DFT results

formula, system, theory, remark, result
"amorphous multicomponent oxide with In, Ga and Zn cations in a mole ratio of 2:1:1", "In atom (bonded to 6 O; 3.87 Å from the defect) at two interstitial H from a split H2 (charge 0; as one H on metal and a hydroxyl; the metals nearest to either H are In at 1.7 Å, Zn at 2.5 Å, Ga at 2.6 Å, In at 2.6 Å and Ga at 3.0 Å)", r2SCAN, "such values missed their lab check, which had only other elements; a learned potential made the glass; the structure isn't a minimum in HSE06", ¹¹⁵In NMR quadrupolar coupling parameter C_Q 157 MHz; EFG tensor asymmetry 0.56
As on Si's site near the interface of SiO2 on Si3N4, "1.1 Å into the amorphous SiO2 from interface 2, at a site bonded to 1 N + 3 O", HSE06, one site in one model; this method missed its lab check, "ε_vert(0→-1) − E_VBM(a-Si₃N₄) 2.76 eV; Franck-Condon relaxation energy in charge state -1 after the vertical transition from 0 1.59 eV; ε_vert(-1→0) − E_VBM(a-Si₃N₄) 0.04 eV; Franck-Condon relaxation energy in charge state 0 after the vertical transition from -1 1.13 eV; offset ΔQ of the potential energy minima in the configuration coordinate diagram, 0/-1 3.0 amu^½ Å"